Calculated properties

PET-OMAD-S (machine-learned potential) predicts that parkerite-type Rh3Bi2Se2 has a heat of formation of -0.4 eV atom⁻¹.
MS-PBEl gives TaNb3Mn2Ru6 in I4mm (remark: doubtful: it includes the strain energy of another functional's geometry) a heat of formation of -0.3 eV atom⁻¹.
HSE06 hybrid DFT gives RbAlSe2 in C2/c a heat of formation of -1.3 eV atom⁻¹.
DFT-LDA predicts that m-lanthanum niobate (remark: doubtful: it includes the strain energy of another functional's geometry) has a heat of formation of -3.5 eV atom⁻¹.
DFT (PBEsol) gives La2Pt3PdSn2 in P3m1 a heat of formation of -0.9 eV atom⁻¹.
r2SCAN meta-GGA predicts that Ta2Co3Ni3Al4 in I4/mmm has a heat of formation of -0.4 eV atom⁻¹.
vdW-DF2 gives CdHg2Se3 in Cmc21 a heat of formation of -0.4 eV atom⁻¹.
r2SCAN+D4 gives Cd3Zn2SSe4 in R3m a heat of formation of -0.8 eV atom⁻¹.
vdW-DF3-opt2 predicts that Ti5Mo3 in P4/mmm (remark: doubtful: it includes the strain energy of another functional's geometry) has a heat of formation of -0.1 eV atom⁻¹.
SG4 predicts that a sheet of TiSnSSe3 in Cm (1 layer) (remark: doubtful: it includes the strain energy of another functional's geometry) has a heat of formation of -0.7 eV atom⁻¹.
DFT-LDA predicts that Hf2SnSe5Te in Cm (remark: doubtful: it includes the strain energy of another functional's geometry) has a heat of formation of -0.9 eV atom⁻¹.
r2SCAN meta-GGA predicts that Ag2CdSnTe2SSe in P1 has a heat of formation of -0.3 eV atom⁻¹.
PBEsol+D3(BJ) predicts that Sr2Na4Se3S in Cm (remark: doubtful: it includes the strain energy of another functional's geometry) has a heat of formation of -1.6 eV atom⁻¹.
r2SCAN meta-GGA predicts that Cd5HgS3Se3 in Cm has a heat of formation of -0.7 eV atom⁻¹.
DFT-LDA gives MgZn2Se2Te in Cmc21 a heat of formation of -0.7 eV atom⁻¹.
r2SCAN+D3(BJ) gives HfNbS2Te2 in P2/m a heat of formation of -1.1 eV atom⁻¹.
PET-OMat-S (machine-learned potential) predicts that YNiAl5 in P4/mmm has a heat of formation of -0.5 eV atom⁻¹.
r2SCAN meta-GGA gives Mn4Ir2Rh4Pt2Al3Ga in Fmm2 (remark: doubtful: it includes the strain energy of another functional's geometry) a heat of formation of -0.8 eV atom⁻¹.
PET-OMat-S (machine-learned potential) gives TaNb3Se3S3 in Pm a heat of formation of -0.9 eV atom⁻¹.
HSE06 hybrid DFT predicts that Na2SrO2 in P-3m1 has a heat of formation of -1.8 eV atom⁻¹.
DFT (PBEsol) predicts that beta-osmium tetraphosphide has a heat of formation of -0.5 eV atom⁻¹.
DFT (PBEsol) gives HfZrTi2Cu4Si8 in I4mm a heat of formation of -0.6 eV atom⁻¹.
In experiments on NiSe (phase not stated), the formation enthalpy is -74.9 kJ/mol (298 K). MS0 predicts that NiSe in P42/mnm (remark: doubtful: it includes the strain energy of another functional's geometry) has a heat of formation of -0.2 eV atom⁻¹.
DFT-LDA predicts that ordered Ta0.75Nb0.25W in Pmmm has a heat of formation of -0.1 eV atom⁻¹.